Within DFT (r2SCAN), VAg5 (P2/m) (under an applied pressure of 3 GPa) is found to have a largest V–ligand distance in the first coordination shell of 2.881 Å and a volumetric change of -2.668 %.
MgAsP (C222) ([001], [010] shear strain component = +2.25%) was studied in DFT (LDA), where its theoretical smallest valence-to-conduction band gap at the same k-point equals 0.901 eV.
Rb2CrCl2Br2 (I4/mmm) (antiferromagnetic order between adjacent (001) planes) was studied in hybrid DFT (HSE06), where its theoretical energy band gap equals 0.00 eV.
Within HISS, ScMnCl5 (C2/c) is found to have a theoretical energy band gap of 5.42 eV.
Sn7Si5 (Pm) was studied in MS-PBEl, where its volume equals 28.2 A^3/atom.
Ga3Se2 (R-3m) was studied in DFT (LDA), where its volume equals 19.8 A^3/atom.
indium sulfide (R-3c) (ε_[0001] = +1.5%, uniaxial) was studied in r2SCANh, where its theoretical smallest valence-to-conduction band gap at the same k-point equals 1.779 eV. When unstrained In2S3 (β, I41/amd) is measured, the smallest direct gap is 2.0 eV (300 K, optical).
mercurous iodide (I4/mmm) (under an applied pressure of 0.5 GPa) was studied in GW (G0W0@r2SCAN), where its theoretical smallest valence-to-conduction band gap at the same k-point equals 3.055 eV.
CaYPd2Sn2 (P-3m1) was studied in SOGGA, where its heat of formation equals -0.88 eV per atom.
Within DFT (r2SCAN), RbAlPH (P63mc) is found to have a bulk modulus B_0 of 42 GPa.
Ca3Al3Ge2NbO14 (P321) (using the Ca3Al3Si2NbO14 cell parameters) was studied in DFT-PBEsol, where its elastic modulus C33 equals 255.9 GPa, its elastic modulus C44 equals 44.50 GPa, its isotropic Poisson ratio (VRH) equals 0.362, its speed of sound (longitudinal, polycrystalline) equals 6.491 km s⁻¹, its S-wave velocity of the polycrystalline material equals 3.017 km s⁻¹ and its elastic-constant Debye temperature T_D equals 444.5 K.
CaMgPH (R-3m) (+2% biaxial strain in the (0001) plane) was studied in DFT (r2SCAN), where its volume equals 19.1 A^3/atom.
Within rVV10, C22H18O2 (P-1) (under an applied pressure of 4 GPa) (remark: doubtful: the result may have an error that comes from the set-up or the analysis) is found to have a largest C–ligand distance in the first coordination shell of 1.515 Å.
C6H6TlIO2 (P-1) (using the C6H6AlIO2 cell parameters) was studied in HSE03, where its CBM effective mass equals 0.93 mₑ.
Within DFT-PBEsol, Cs2Al2Se3S (Pm) is found to have a bulk modulus B_0 of 13 GPa.
Within DFT-PBEsol, FeCu7 (Fm-3m) (using the FeIr7 cell parameters) is found to have a magnetic moment of 0.38 μB per atom.